Simulation summary

Bi3AlO6 (R3), at 9 GPa | r²SCAN | reciprocal of the direction-averaged inverse hole effective mass: 1.217 m0
SeS (P1), +3% biaxial strain in the (001) plane, other dimensions held | PBEsol+D3(BJ) (remark: doubtful) | reciprocal of the direction-averaged inverse hole effective mass: 0.969 m0
InVO$_4$ (I4$_1$/a), +4.5% shear strain between [100] and [001] | GLLB-SC (remark: doubtful) | reciprocal of the direction-averaged inverse hole effective mass: 2.170 m0
Sc$_3$GaAl$_3$N$_7$ (R3m), +2% uniaxial strain along [1-100] | PBEsol | reciprocal of the direction-averaged inverse hole effective mass: 0.602 m0 | total energy per atom referenced to zero strain: 4.275 meV atom⁻¹ | uniaxial tensile stress (negative in compression): 7.036 GPa
MgIn2Se2Te2 (C2) | HSE03 (remark: doubtful) | reciprocal of the direction-averaged inverse hole effective mass: 0.323 m0
MgSiO3 post-perovskite (Cmcm), -1.2% uniaxial strain along [100] | r²SCAN+D3(BJ) (remark: doubtful) | reciprocal of the direction-averaged inverse hole effective mass: 1.205 m0
Mg$_2$Cu$_4$SiGeS$_6$Se$_2$ (Cm), at 15 GPa | OFR2 | reciprocal of the direction-averaged inverse hole effective mass: 0.595 m0
NiTa$_2$Cl$_{12}$ (P-1), -3.6% uniaxial strain along [100] | HSE06 (remark: doubtful) | reciprocal of the direction-averaged inverse hole effective mass: 1.522 m0